Calculated properties

Task: estimate the r2SCAN with HSE06 band edges result for a Li_Cd center in Cd2BeO3 (space group Cmc2_1, orthorhombic) (in the growth that favours it most).
Answer: defect formation energy E^f for a mid-gap Fermi level 1.05 eV

Task: estimate the r2SCAN + SOC result for Ti2V (space group P2_1/m, monoclinic).
Answer: magnetocrystalline anisotropy coefficient 0.0065 MJ/m³ and magneto-crystalline anisotropy energy E_MCA 0.0020 meV per magnetic atom

Task: estimate the r2SCAN meta-GGA result for Ca3Ni8In4 (space group P6_3mc, hexagonal).
Answer: lowest plasmon excitation energy 11.83 eV

Q: What does r2SCAN+U+rVV10 give for Rb6Co3Cl14 (space group P1, triclinic)?
A: The ΔHf is -1.6 eV per atom.

Q: What does r2SCAN+rVV10 give for Bi(0001)/rhombohedral oxyfluoride-structured YOF(0001) (remark: this method failed a lab check: a work of adhesion's change between two substrates)?
A: The contact angle is 85 degrees.

Task: estimate the r2SCAN+rVV10 with HSE06 band edges result for W(110)/β-NaFeO2-structured LiGaO2(100).
Answer: ΦBn 1.14 eV

Task: estimate the r2SCAN + SOC result for MnPd5Au6 (space group Cmmm, orthorhombic).
Answer: magnetocrystalline anisotropy coefficient 0.022 MJ/m³ and magneto-crystalline anisotropy energy E_MCA 0.027 meV per magnetic atom

Task: estimate the r2SCAN meta-GGA result for Ca2EuSbO6 (space group Pc, monoclinic).
Answer: 5d-projected electron count per Eu site in the occupied bands 1.2, Eu 5d-band center vs. VBM (occupied states) -2.37 eV, 4f-projected electron count per Eu site in the occupied bands 6.2, Eu 4f-band center vs. VBM (occupied states) -0.86 eV, 5s-projected electron count per Sb site in the occupied bands 0.7 and Sb 5s-band center vs. VBM (occupied states) -7.21 eV

Task: estimate the r2SCAN + SOC result for V2Rh3Pt4 (space group C2/m, monoclinic).
Answer: magnetocrystalline anisotropy coefficient 1.30 MJ/m³ and magneto-crystalline anisotropy energy E_MCA 0.52 meV per magnetic atom

Task: estimate the HSE06 + SOC result for free holes in antifluorite potassium hexachloroplatinate (space group Fm-3m, cubic).
Answer: S at carrier concentration 1e+18 cm⁻³ and T = 900 K 817 uV/K, S at carrier concentration 1e+19 cm⁻³ and T = 900 K 619 uV/K, S at carrier concentration 1e+20 cm⁻³ and T = 900 K 420 uV/K and S at carrier concentration 1e+21 cm⁻³ and T = 900 K 221 uV/K

Q: What does r2SCAN with HSE06 band edges give for a Ho_Al center in beta-aluminum fluoride (site 8d at 0.25 0.25 0, in the growth that favours it most)?
A: The defect formation energy E^f for a mid-gap Fermi level is 1.71 eV.

Q: What does r2SCAN with HSE06 band edges give for an O_i center in yttrium indium oxide (YInO3) (space group P6_3cm, hexagonal) (remark: further charges may be stable)?
A: The ZPL (h⁺ capture at q = -2) is 2.16 eV.

Task: estimate the r2SCAN with HSE06 band edges result for a Fe_Mg center in magnesium chromate (MgCrO4) (space group Cmcm, orthorhombic) (in equilibrium with the phases into which the crystal would decompose) (remark: further charges may be stable).
Answer: formation energy (charge +3, Fermi level at VBM) -1.47 eV, formation energy (charge +2, Fermi level at VBM) -1.66 eV, formation energy (charge +1, Fermi level at VBM) -1.43 eV and formation energy (charge 0, Fermi level at VBM) 1.10 eV

Q: What does r2SCAN meta-GGA give for Zn5Se4S (space group P3m1)?
A: The hole polaron effective mass is 1.5 m₀.

Q: What does r2SCAN+rVV10 with dielectric-dependent hybrid r2SCAN band edges give for an InAs(100) (F-43m)/ZnSnSb2(100) (I-42d) junction, lattice match 3 (remark: not checked against measurements)?
A: The Ev(InAs) - Ev(ZnSnSb2) is -0.57 eV and the Ec(InAs) - Ec(ZnSnSb2) is -0.61 eV.

Q: What does HSE06 hybrid DFT give for Al on Si's site next to C on O's site in α-quartz SiO2 (space group P3221) (remark: Al_Si–C_O(+3) may not be converged)?
A: The complex binding energy for p-type limit, EF = Ev (positive means attraction) is 5.57 eV.

Q: What does r2SCAN with HSE06 band edges give for a v_B center in Sr3B6O11F2 (space group P2_1, monoclinic) (site 2a at 0.1 0.86 0.94, in the growth that favours it most)?
A: The formation energy (charge -1, Fermi level at VBM) is 7.54 eV.

Task: estimate the r2SCAN + SOC result for Ba2Sc2O5 (space group P4/mmm, tetragonal).
Answer: relaxation-time-normalized electrical conductivity of the undoped crystal at 900 K 5e-05 ×10¹⁸ per Ω m s

Task: estimate the r2SCAN+rVV10 result for 197Au Mössbauer spectroscopy of BaAuScSe3 (space group P2_1/m, monoclinic).
Answer: gold quadrupole splitting Δ 1.35 mm/s, Vzz(Au) 12.7 ×10²¹ V/m² and EFG asymmetry parameter η at the Au site 0.17

Task: estimate the r2SCAN with HSE06 band edges result for Eu on Ca's site in Ca(SCN)2 (space group C2/c) (in equilibrium with the phases into which the crystal would decompose).
Answer: formation energy (charge +1, Fermi level at VBM) -0.99 eV and formation energy (charge 0, Fermi level at VBM) 0.07 eV

Q: What does r2SCAN meta-GGA give for Li2Cu2O(SO4)2 (space group P4_2, tetragonal)?
A: The rms displacement of Li along c at 298 K is 0.163 Å, the 298 K rms displacement ⟨u_⊥c²⟩^(1/2) of lithium atoms is 0.137 Å, the rms displacement of Cu along c at 298 K is 0.083 Å, the 298 K rms displacement ⟨u_⊥c²⟩^(1/2) of copper atoms is 0.094 Å, the rms displacement of S along c at 298 K is 0.087 Å and the 298 K rms displacement ⟨u_⊥c²⟩^(1/2) of sulfur atoms is 0.089 Å.

Task: estimate the r2SCAN + SOC result for Cu2ZrSe2S (space group C2/m, monoclinic) (remark: The undoped crystal's own electrons and holes change the coefficient by 10 μV/K or more up to 10¹⁸ per cm³ at 600 K and up to 10¹⁹ at 900 K, and the second set's often at heavier doping and lower temperature too. Those values hang on the gap, and on giving electrons and holes the same relaxation time. r2SCAN usually makes a gap too narrow).
Answer: intrinsic Seebeck coefficient along the least conductive principal axis at 300 K 179 uV/K, intrinsic Seebeck coefficient along the least conductive principal axis at 600 K 89 uV/K and intrinsic Seebeck coefficient along the least conductive principal axis at 900 K 104 uV/K

Task: estimate the r2SCAN meta-GGA result for CaCuPuS3 (space group Cmcm).
Answer: Bader partial charge averaged over Ca sites 1.55 e, Bader partial charge averaged over Cu sites 0.39 e, Bader partial charge averaged over Pu sites 1.76 e and Bader partial charge averaged over S sites -1.24 e

Task: estimate the r2SCAN meta-GGA result for 193Ir Mössbauer spectroscopy of SmIr2B2 (space group Fddd, orthorhombic).
Answer: iridium quadrupole splitting Δ 3.50 mm/s, Vzz(Ir) 22.4 ×10²¹ V/m² and EFG asymmetry parameter η at the Ir site 0.29

Q: What does r2SCAN + SOC give for Fe6Ni5Pd (space group Cmmm, orthorhombic)?
A: The m_orb(Pd) for M ∥ c is 0.028 μ_B and the m_orb(Pd) for M ∥ b is 0.028 μ_B.

Q: What does r2SCAN meta-GGA give for Ti4Ni3Pt2 (space group C2/m, monoclinic)?
A: The Vzz(Pt) is -8.26 ×10²¹ V/m² and the EFG asymmetry parameter η at the Pt site is 0.05.

Task: estimate the r2SCAN meta-GGA result for K2PaNpN4 (space group P2/m).
Answer: distance to the convex hull 32 meV atom⁻¹

Task: estimate the r2SCAN meta-GGA result for FePt4 (space group I4/m).
Answer: Vzz(Pt) -3.11 ×10²¹ V/m² and EFG asymmetry parameter η at the Pt site 0.79

Task: estimate the r2SCAN meta-GGA result for Pt2ZnIn (space group P4/mmm, tetragonal).
Answer: Vzz(Pt) 8.08 ×10²¹ V/m² and EFG asymmetry parameter η at the Pt site 0.00

Q: What does HSE06 + SOC give for free holes in thallium aluminum molybdate (TlAlMo2O8) (space group P-3m1, trigonal)?
A: The S at carrier concentration 1e+18 cm⁻³ and T = 600 K is 773 uV/K, the S at carrier concentration 1e+19 cm⁻³ and T = 600 K is 575 uV/K, the S at carrier concentration 1e+20 cm⁻³ and T = 600 K is 377 uV/K and the S at carrier concentration 1e+21 cm⁻³ and T = 600 K is 183 uV/K.

Q: What does HSE06 + SOC give for AsTeSe3 (space group P2_1/m, monoclinic)?
A: The zero-doping Seebeck coefficient at 300 K in the second most conductive principal direction is 0 uV/K, the zero-doping Seebeck coefficient at 600 K in the second most conductive principal direction is -1 uV/K and the zero-doping Seebeck coefficient at 900 K in the second most conductive principal direction is 0 uV/K.

Q: What does r2SCAN meta-GGA give for CoNi8Ir2 (space group C2/m, monoclinic)?
A: The Ir quadrupolar coupling magnitude is 51.2 MHz and the max. NQR freq. (Ir) is 29.0 MHz.